In2NiY6 [P-62m], Zr_Y center (14-fold site), 1-in-18 replacement; r2SCAN+SOC; substitution energy: 0.20 eV
Ca2Ir2O7 [I41/amd], S substituting for O (next to 2 Ir), 1 in 28; PBEsol; substitution energy: 2.65 eV